| Crystal | Case | Theory | Remark | O K-edge absorption onset at a cross section of 0.25 Mb [eV] | O K-edge XAS intensity-weighted average energy (IWAE, 528–548 eV) [eV] | E_peak (O K-edge XAS, peak 1 of 3) [eV] | O K-edge NEXAFS peak energy (2nd peak out of 3) [eV] | Energy of the 3rd of 3 absorption maxima at the oxygen K edge [eV] |
|---|---|---|---|---|---|---|---|---|
| am-InGaZnO4 | O atom (neighbours Ga at 1.89 Å (which has 5 O), Zn at 1.91 Å (4 O), In at 2.02 Å (5 O)), quenched sample no. 7, free of defects, convolved with a 1 eV broadening function, energies calibrated on the observed peak of ZnO | r2SCAN with a full core hole | such values missed their lab check; a learned potential made the glass | 531.53 | 538.92 | 534.2 | 537.3 | 539.5 |